Task: estimate the rev-vdW-DF2 result for CH3CHCHC(CH3)O adsorbed on the Al-terminated Ni2Al3(10-11) surface.
Answer: ΔE_ZPE,ads 0.02 eV, adsorbate net charge from Bader charge analysis -1.59 e, adsorbate-induced work function change, one adsorbate per 1.21 nm² -0.19 eV and ω_max of the adsorbate (harmonic) 3029 1/cm

Task: estimate the rev-vdW-DF2 result for SiF2/Pt(111).
Answer: ΔE_ZPE,ads 0.07 eV, adsorbate net charge from Bader charge analysis 0.92 e, adsorbate-induced work function change, one adsorbate per 1.29 nm² 0.21 eV and ω_max of the adsorbate (harmonic) 867 1/cm

Q: What does rev-vdW-DF2 give for Al(CH3)Cl2/D0_23-ZrAl3(110) (Al-terminated)?
A: The ΔE_ZPE,ads is 0 eV, the adsorbate net charge from Bader charge analysis is -1.08 e, the adsorbate-induced work function change, one adsorbate per 1.47 nm² is 0.30 eV and the ω_max of the adsorbate (harmonic) is 3002 1/cm.

Task: estimate the rev-vdW-DF2 result for Al(acac)(CH3)2 adsorbed on Al/Cu-terminated θ-CuAl2(101) (acac: acetylacetonate).
Answer: ΔE_ZPE,ads -0.01 eV, adsorbate net charge from Bader charge analysis -1.37 e, adsorbate-induced work function change, one adsorbate per 1.88 nm² -0.21 eV and ω_max of the adsorbate (harmonic) 3053 1/cm

Q: What does rev-vdW-DF2 give for Al(N(CH3)2)2(Me-amd) adsorbed on Al/Cu-terminated η2-CuAl(001) (axes b < c < a) (Me-amd: N,N'-dimethylacetamidinate)?
A: The ΔE_ZPE,ads is 0.12 eV, the adsorbate net charge from Bader charge analysis is -0.52 e, the adsorbate-induced work function change, one adsorbate per 1.48 nm² is -1.48 eV and the ω_max of the adsorbate (harmonic) is 3064 1/cm.

Q: What does rev-vdW-DF2 give for CH3CHO adsorbed on the Al/Ru-terminated RuAl(110) surface?
A: The ΔE_ZPE,ads is -0.02 eV, the adsorbate net charge from Bader charge analysis is -0.85 e, the adsorbate-induced work function change, one adsorbate per 1.01 nm² is -0.33 eV and the ω_max of the adsorbate (harmonic) is 3036 1/cm.

Task: estimate the rev-vdW-DF2 result for (CH3)3CNH2 adsorbed on the Hf/N-terminated HfN(100) surface.
Answer: ΔE_ZPE,ads 0.04 eV, adsorbate net charge from Bader charge analysis -0.09 e, adsorbate-induced work function change, one adsorbate per 1.03 nm² -0.56 eV and ω_max of the adsorbate (harmonic) 3300 1/cm

Task: estimate the rev-vdW-DF2 result for the CH2CCHCCH–ScSi(010) adsorption system (scandium/silicon surface termination, Miller indices in the c < a < b setting).
Answer: ΔE_ZPE,ads 0.02 eV, adsorbate net charge from Bader charge analysis -2.78 e, adsorbate-induced work function change, one adsorbate per 1.16 nm² 0.35 eV and ω_max of the adsorbate (harmonic) 3021 1/cm